Computed values

With GGA-PBEsol, we obtain for SiO2 [C2] (+3.6% shear strain between [100] and [010]) a nearest-neighbor distance averaged over all atoms of 1.622 angstrom, a minimum first-shell distance around O of 1.611 angstrom and a distance from oxygen to the furthest atom in its first coordination sphere of 1.645 angstrom.
With GGA-PBE, we obtain for LaAlGe [No. 109] (ε = +1.5% along [110], all other strain components zero) a nearest-neighbor distance averaged over all atoms of 2.764 angstrom, a minimum first-shell distance around Al of 2.489 angstrom and a distance from aluminum to the furthest atom in its first coordination sphere of 2.525 angstrom.
With r²SCAN, we obtain for ordered CdSe₀.₅Te₀.₅ [No. 166] (+3% shear, axes [11̄00] and [0001]) a nearest-neighbor distance averaged over all atoms of 2.873 angstrom, a minimum first-shell distance around Se of 2.840 angstrom and a distance from selenium to the furthest atom in its first coordination sphere of 2.903 angstrom.
Calculations on Rh2Co4CuAl7 [Amm2] (+3.6% shear strain between [100] and [010]) with GGA-PBEsol yield a nearest-neighbor distance averaged over all atoms of 2.449 angstrom, a minimum first-shell distance around Rh of 2.459 angstrom and a distance from rhodium to the furthest atom in its first coordination sphere of 2.954 angstrom.